Calculated properties

When Ta_6 supported on hydroxylated α-Al2O3 (0001) with 15.3 bridging OH/nm² (unreacted with the surface) is calculated with HSE06+D3(BJ)//r2SCAN+rVV10 (remark: the same calculation in r2SCAN+rVV10 missed its lab check; may include a change of the surface itself; rests on an intact structure that is metastable against reacting with the surface; the flat form isn't level), the energy of the heaped or upright form less the flat-lying form is -3.53 eV.

When a 4-atom Ni cluster on bare TiN(100) (unreacted with the surface) is calculated with RPBE (remark: the same calculation in r2SCAN+rVV10 missed its lab check), the energy of the heaped or upright form less the flat-lying form is -0.12 eV.

When a 5-atom Rh cluster on α-cristobalite SiO2(101) with 4.9 F per nm² (unreacted with the surface) is calculated with DFT (PBEsol) (remark: the same calculation in r2SCAN+rVV10 missed its lab check; rests on an intact structure that is metastable against reacting with the surface), the energy of the heaped or upright form less the flat-lying form is -1.86 eV.

When a 4-atom Sb cluster on graphene (unreacted with the surface) is calculated with r2SCAN+rVV10 (remark: this method missed its lab check), the energy of the heaped or upright form less the flat-lying form is -1.68 eV.

We ran rev-vdW-DF2 on ruthenium cluster (n = 5) on a monolayer WS2 support (unreacted with the surface) (remark: the same calculation in r2SCAN+rVV10 missed its lab check; the flat form isn't level) and found that its energy of the heaped or upright form less the flat-lying form is -1.69 eV.

We ran HSE06+D3(BJ)//r2SCAN+rVV10 on a 6-atom Au cluster on bare β-Si3N4(0001) (unreacted with the surface) (remark: the same calculation in r2SCAN+rVV10 missed its lab check; the surface is metastable, as it has a lower form; the flat form isn't level) and found that its energy of the heaped or upright form less the flat-lying form is -0.22 eV.

When a 4-atom W cluster on bare Si(100), with buckled dimers (p(2×2)) (unreacted with the surface) is calculated with rev-vdW-DF2 (remark: the same calculation in r2SCAN+rVV10 missed its lab check; an atom lies within the surface; a much lower form may have been missed; rests on an intact structure that is metastable against reacting with the surface; the flat form isn't level), the energy of the heaped or upright form less the flat-lying form is 1.07 eV.

We ran RPBE on Ag_6 cluster adsorbed on Mo(110) (unreacted with the surface) (remark: the same calculation in r2SCAN+rVV10 missed its lab check) and found that its energy of the heaped or upright form less the flat-lying form is 0.75 eV.

We ran RPBE on a supported Cu_3 cluster on bare TaC(100) (unreacted with the surface) (remark: the same calculation in r2SCAN+rVV10 missed its lab check) and found that its energy of the heaped or upright form less the flat-lying form is 0.26 eV.

When the clean m-HfO2(-111) surface with an adsorbed Ru_6 cluster (unreacted with the surface) is calculated with r2SCAN+rVV10 (remark: this method missed its lab check; the program warned about an electronic state), the energy of the heaped or upright form less the flat-lying form is -1.67 eV.

We ran DFT (PBEsol) on ruthenium cluster (n = 5) on a monolayer MoS2 support (unreacted with the surface) (remark: the same calculation in r2SCAN+rVV10 missed its lab check) and found that its energy of the heaped or upright form less the flat-lying form is -0.78 eV.

When a supported In_3 cluster on bare GaN(10-10) (unreacted with the surface) is calculated with DFT (PBEsol) (remark: the same calculation in r2SCAN+rVV10 missed its lab check), the energy of the heaped or upright form less the flat-lying form is 0.97 eV.

When Ta 4-mer on monolayer hexagonal BN (unreacted with the surface) is calculated with rev-vdW-DF2 (remark: the same calculation in r2SCAN+rVV10 missed its lab check), the energy of the heaped or upright form less the flat-lying form is -0.03 eV.

When a 3-atom Co cluster on θ-TaN(0001), with a full layer of NH in the places of the next N (unreacted with the surface) is calculated with RPBE (remark: the same calculation in r2SCAN+rVV10 missed its lab check; an idealized termination), the energy of the heaped or upright form less the flat-lying form is 1.28 eV.

We ran r2SCAN+rVV10 on a supported Ag_3 cluster on bare AlN(10-10) (unreacted with the surface) (remark: this method missed its lab check; the heaped form may be barely stable, or a saddle) and found that its energy of the heaped or upright form less the flat-lying form is 0.89 eV.

We ran RPBE on a 6-atom Ti cluster on Cu(100) (unreacted with the surface) (remark: the same calculation in r2SCAN+rVV10 missed its lab check; a larger cell may hold a lower, longer shape; rests on an intact structure that is metastable against reacting with the surface; its magnetic state differs between methods) and found that its energy of the heaped or upright form less the flat-lying form is -0.01 eV.

We ran r2SCAN+rVV10 on a supported Ni_5 cluster on bare MgO(100) (unreacted with the surface) (remark: this method missed its lab check; the flat form isn't level) and found that its energy of the heaped or upright form less the flat-lying form is -0.89 eV.

When Sb_5 cluster adsorbed on Ru(0001) (unreacted with the surface) is calculated with RPBE (remark: the same calculation in r2SCAN+rVV10 missed its lab check), the energy of the heaped or upright form less the flat-lying form is 2.75 eV.

When a supported Rh_2 cluster on bare ZrN(100) (unreacted with the surface) is calculated with DFT (PBEsol) (remark: the same calculation in r2SCAN+rVV10 missed its lab check), the energy of the heaped or upright form less the flat-lying form is 2.49 eV.

We ran DFT (PBEsol) on Ag_5 on unpassivated Ge(100) p(2×2) (buckled-dimer reconstruction) (unreacted with the surface) (remark: the same calculation in r2SCAN+rVV10 missed its lab check; may include a change of the surface itself; an atom lies within the surface) and found that its energy of the heaped or upright form less the flat-lying form is 0.70 eV.

When Ni_5 cluster adsorbed on Ag(111) (unreacted with the surface) is calculated with r2SCAN+rVV10 (remark: this method missed its lab check), the energy of the heaped or upright form less the flat-lying form is -0.29 eV.

When the clean α-MoO3(010) surface with an adsorbed Mo_4 cluster (unreacted with the surface) is calculated with rev-vdW-DF2 (remark: the same calculation in r2SCAN+rVV10 missed its lab check; an atom lies within the surface; a larger cell may hold a lower, longer shape; the flat form isn't level), the energy of the heaped or upright form less the flat-lying form is -0.92 eV.